Computed values

GaAs(110) fully covered with Ga–OH and As–H groups (one adsorbate per top-layer Ga or As), band of the O-H stretch of hydrogen-bonded OH bonded to Ga (one mode per cell) at the reacting site after the step O-H* + MoO2Cl2 → O-MoO2Cl* + HCl, 1.4 nm² cell | r2SCAN+rVV10 (remark: the product may have lower forms) | harmonic frequency ω: 3635 cm-1 | harmonic frequency of the deuterated isotopologue (D replacing H): 2648 cm-1
amorphous Ga2O3, O atom (bonded to 3 Ga; 2.82 Å from the defect) at interstitial H (charge +1; as a hydroxyl; nearest metals Ga at 2.4 Å, Ga at 2.7 Å, Ga at 3.1 Å, Ga at 3.3 Å and Ga at 3.3 Å) | HSE06 on r2SCAN geometries (remark: such values missed their lab check; a learned potential made the glass) | oxygen-17 quadrupolar coupling C_Q: 6.44 MHz
cubic Si (silicon) [No. 227], Si-site Ag impurity at the 30-degree Shockley partial dislocation, Burgers vector 1/6⟨112⟩, line along ⟨110⟩, glide plane (111), core structure: glide set, with its core atoms paired along the line, one defect per 15.4 Å of line | r²SCAN | shortest interatomic distance from Ag in the bulk crystal (charge state 0): 2.46 Å | Lowdin charge of Ag, bulk defect in charge state 0: 0.69 e | local magnetic moment of Ag in the bulk host, charge state 0 (Hirshfeld partitioning): 0.48 μ_B | relaxation volume Ω_rel in the bulk for charge state 0: 4.9 Å3
amorphous In-Ga oxide (In:Ga = 1:2), In atom (bonded to 5 O; 3.90 Å from the defect) at an O vacancy (charge +2; the missing O was bonded to 1 In and 3 Ga; nearest metals Ga at 1.8 Å, Ga at 2.3 Å, In at 2.8 Å, Ga at 3.2 Å and Ga at 3.5 Å) | HSE06 on r2SCAN geometries (remark: such values missed their lab check, which had only other elements; a learned potential made the glass; the sign means little, as η is near 1) | ¹¹⁵In quadrupolar coupling constant C_Q: -181 MHz